Formula, Symmetry, Case, Theory, Result, observed
Sr9Ag2Cd4O14, C2/m, -, DD-r2SCANH with spin-orbit coupling, computed band gap 3.7 eV, -
Ta₂Ni₃Ga(11-22) surface, "P6₃/mmc, No. 194", -, r2SCAN, surface energy 2.5 J/m2, -
spinel ZnCr₂Se₄, -, -, r2SCAN, computed band gap 0.7 eV, "optical gap 1.28 eV (spinel, optical measurement)"
TiPt₂(013) surface, "Immm, No. 71", -, r2SCAN, work function 4.8 eV, -
magnesium germanium arsenide(100) surface, "I-42d, No. 122", -, r2SCAN, surface energy 0.8 J/m2, -
Gd₂PtGe₂, "C2/m, No. 12", -, r2SCAN, formation energy -1.1 eV/atom, -
CuPS₃(101) surface, "P4₂/mnm, No. 136", -, r2SCAN+rVV10, surface energy 0.3 J/m2, -
Fe₂BiO, "P2₁/m, No. 11", -, HSE06, computed band gap 0.0 eV, -
LiPtAl₂, "Fm-3m, No. 225", -, r2SCAN, magnetic moment 0.0 μB/atom, -
MgTi₅N₆(10-1) surface, "C2/m, No. 12", -, r2SCAN, work function 2.6 eV, -
zircon-type tantalum borate, -, -, HSE06, computed band gap 5.2 eV, -
Pd20Au3Ge6, Fm-3m, "double counting: fixed, bands: pbesol, kelvin: 600", PBEsol+DMFT at 600 K with a fixed double counting, "magnetic ions' share of the states at the poorer edge of the gap by DMFT, taken as 0 if there is no gap or a wide band sets it 0.00 %", -
ThNbC₂, "R-3m, No. 166", -, r2SCAN, formation energy -0.4 eV/atom, -
Mg₂MnF₆, "P-31m, No. 162", -, r2SCAN+U, density 3.49 g/cm³; energy above competing phases 23 meV/atom, -
Ba₃Ti₃O₆(BO₃)₂, "P-62m, No. 189", -, r2SCAN, formation energy -3.2 eV/atom, -
Na₂MgGeO₄, "Pc, No. 7", -, r2SCAN, density 3.22 g/cm³; energy above competing phases -6 meV/atom; cohesive energy 4.60 eV/atom, -